First-principles data

Cr16CoNi (space group C2/m) by BEEF-vdW (remark: doubtful: it includes the strain energy of another functional's geometry) → energy of mixing from Cr8Co and Cr8Ni in the I4/mmm structure -0.360 meV/atom